Relaxed structures from a DFT study of the aqueous cleavage of the In-N bond of In(OH)2(H2O)-NHIn(OH)2(H2O) (a cluster model of InN) by water; 3 further explicit waters, hydrolysis

They can include metastable forms and fragments. Learned potentials proposed many of the starting structures.

The products' complex (17 H, 2 In, 1 N and 10 O atoms, singlet), relaxed in B3LYP-D4 in a continuum of water:
30
pbc="F F F"
O 1.613 -1.478 0.205
In 1.443 0.584 1.235
O 1.73 -0.298 3.122
O -1.941 1.662 -0.381
N 0.797 2.633 2.014
In -1.265 -1.75 -1.839
O -1.803 -3.347 -3.02
O -0.967 -2.214 0.188
O -2.662 -0.225 -2.046
O 3.372 1.124 0.598
O -0.78 0.062 1.504
O 0.601 -0.879 -2.222
O 0.733 1.339 -0.807
H 0.867 -0.946 -3.152
H 2.671 -0.495 3.239
H -2.524 2.434 -0.395
H -2.316 0.987 -1.029
H 0.275 2.551 2.891
H 0.196 3.131 1.352
H -1.484 -2.979 0.482
H 1.604 3.235 2.199
H -3.56 -0.572 -1.928
H 4.022 0.751 1.211
H -1.157 -4.062 -2.91
H -0.95 -0.834 1.083
H -1.319 0.689 0.965
H 0.764 -1.962 0.386
H 1.538 -1.325 -0.771
H -0.212 1.616 -0.726
H 0.711 0.567 -1.449

The reactants' complex (17 H, 2 In, 1 N and 10 O atoms, singlet), relaxed in B3LYP-D4 in a continuum of water:
30
pbc="F F F"
O -1.905 1.864 0.524
In 0.031 1.672 1.354
O 0.502 2.68 3.106
O 1.442 -3.134 0.121
N 1.081 -0.103 0.647
In -0.166 -1.488 -0.507
O -0.876 -2.899 -1.867
O -1.411 -1.861 1.19
O 1.335 -0.951 -2.253
O -1.084 0.136 2.79
O 0.961 2.889 -0.152
O -1.451 0.18 -1.394
O 0.658 1.641 -2.411
H -2.566 1.55 1.159
H 1.092 3.417 2.888
H 1.123 -4.033 -0.06
H -2.329 -2.028 0.931
H 1.893 0.179 0.093
H -1.499 -3.483 -1.411
H 1.67 -3.128 1.065
H 1.456 -0.612 1.452
H 1.099 -1.409 -3.075
H -1.265 -0.688 2.21
H -0.526 -0.167 3.523
H 0.562 3.771 -0.177
H 0.797 2.186 -1.559
H -1.742 0.815 -0.651
H -0.847 0.736 -1.941
H 1.207 0.019 -2.437
H 0.759 2.249 -3.157
